formula	space group	functional	remark	result	observed
manganese aluminate spinel	Fd-3m	r2SCAN+U	-	V/N 10 Å3/atom	-
ZrUC2	R-3m	DFT-r2SCAN	-	net magnetic moment μ 0.0 Bohr magnetons per atom	-
zinc blende indium phosphide(311) surface	-	r2SCAN+rVV10	may be polar	γ_surf 1.0 J m-2	InP (F-43m): surface energy 0.86 J/m² ((110) face, fracture surface energy)
Au2SrSb2	P21/m	the Boltzmann equation for a metal (on r2SCAN's electron-phonon coupling, with PBEsol's spin-orbit correction)	-	electronic mean free path ℓ at T = 300 K from r²SCAN, with any spin–orbit coupling correction included 4.6 nm; intrinsic (phonon-limited) resistivity ρ_e-ph at T = 300 K (r²SCAN plus SOC correction, if any) 63.97 μΩ cm; electrical resistivity of a square nanowire 8 nm wide at 300 K (r2SCAN, with any SOC correction) 72.2 μΩ cm; electron Drude lifetime τ_D at T = 300 K from r2SCAN, with spin–orbit correction if any 6.1 fs; maximum-to-minimum directional resistivity ratio 5.20; electron-phonon resistivity at 300 K along the direction of highest conductivity 45.95 μΩ cm	-